[r2SCAN+rVV10] MnS6F2 in C2/m, under biaxial strain of -1.2% in the (010) plane: lattice constant a = 8.830 Å, lattice constant b = 10.57 Å, lattice constant c = 3.502 Å, density = 2.899 g/cm³, mean distance to the nearest neighbour = 2.084 Å, shortest distance from Mn to its first shell of neighbours = 2.146 Å
[HSE06] SrY2S3 in P-3m1, P-3m1 site ordering, fraction of unlike pairs = 33%: calculated band gap = 0.0 eV
[LDA] ZrTeSe4 in C2/m, under biaxial strain of -3% in the (100) plane (remark: doubtful: the gap is so narrow that the bands may be inverted): hole mass (harmonic mean over directions) = 0.096 m_e
[AM05+SOC] Hf2VS6 in R-3, 3 GPa: magnetic moment = 0.1 μB per atom
[r2SCAN] Fe5Al3 in Im-3m: density of states within about 0.2 eV of the Fermi level = 0.772 states/eV per atom, spin polarisation near the Fermi level = -50.67 %, largest spin moment on one atom = 2.780 μB
[r2SCAN+D3(BJ)] CuO2F in C2221: density = 4.643 g/cm³, mean distance to the nearest neighbour = 1.598 Å, lattice constant b = 6.283 Å, lattice constant c = 4.582 Å, mean distance from the Cu site to its 4 nearest neighbours = 1.884 Å
[r2SCAN+D3(BJ)] C51H33Cl3O4S4 in P1, at 2 GPa (remark: doubtful: the cell isn't fully relaxed): electron effective mass = 4.87 electron masses
[r2SCAN] SnGeSb4Se8, sheet (remark: doubtful): electron affinity = 5.4 eV